Calculated properties

Within PBE, Pb2ZrTiO6 (space group Pmm2) (remark: doubtful) is found to have a calculated minimum direct energy gap of 2.382 eV.
Within PBEsol, CoAgAl2 (space group P4/mmm) (spins ferromagnetic) is found to have a cell volume per atom of 13.6 Å³/atom.
cubic Cr2NiSe4 (space group Fd-3m) was studied in TPSS (remark: doubtful), where its magnetization M equals 0.62 μ_B/atom.
Within PET-OMat-S (machine-learned potential), hexagonal NbSe4W (space group P-6m2) (remark: doubtful: it includes the strain energy of another functional's geometry) is found to have an E_form of -0.67 eV per atom.